AgV3Hf2 (R-3m) / revTPSS / DOS near EF (about ±0.2 eV) 1.099 states/eV per atom
PdPtFeNb (I-4m2) / PBEsol+SOC / DOS near EF (about ±0.2 eV) 1.129 states/eV per atom / largest local spin magnetic moment μ_spin 2.227 μB / largest orbital moment magnitude on any atom 0.086 μB
FeCo3Pt2 (P2/m) / r2SCAN (remark: doubtful: the cells may differ in a second way, such as a distortion that only some of them made, so their differences needn't come from the stated change) / DOS near EF (about ±0.2 eV) 0.721 states/eV per atom / DOS spin polarization near EF -65.16 %
PtNi3Sc2 (R-3m) / LAK / DOS near EF (about ±0.2 eV) 0.707 states/eV per atom
Ga2CaSr3 (P4/mmm) / LDA / DOS near EF (about ±0.2 eV) 0.800 states/eV per atom
NiCu2Mo (P4/mmm), constrained to the MoRu2Ni lattice / WC / DOS near EF (about ±0.2 eV) 1.127 states/eV per atom / mean Fermi speed 2.214 10⁵ m/s / DOS spin polarization near EF -32.20 % / largest local spin magnetic moment μ_spin 1.005 μB
CuIr (I41/amd), constrained to the IrRh lattice / rev-vdW-DF2 / DOS near EF (about ±0.2 eV) 1.091 states/eV per atom / mean Fermi speed 2.637 10⁵ m/s
MgCdPd3Si (R3m), -1.6% uniaxial strain along [1-100] / r²SCAN+rVV10 / DOS near EF (about ±0.2 eV) 0.198 states/eV per atom